First-principles data

| Compound | Symmetry | Case | Method | Strain energy at 1% tensile strain [meV per atom] | Strain energy at 2.5% tensile strain [meV per atom] | Strain energy at 5% tensile strain [meV per atom] | Strain energy at 7.5% tensile strain [meV per atom] | Strain energy at 10% tensile strain [meV per atom] | Strain energy at 12.5% tensile strain [meV per atom] |
|---|---|---|---|---|---|---|---|---|---|
| Al3Sc | No. 221 | Cu3Au-type (L1_2), tensile loading in the [221] direction, zero transverse and shear stresses | r2SCAN | 1.0 | 6.1 | 22.5 | 46.1 | 73.4 | 102.1 |
| CdSe | P63mc | wurtzite structure, in tension along [0001], other stresses relaxed | r2SCAN | 0.5 | 3.3 | 13.4 | 30.3 | 53.7 | 83.0 |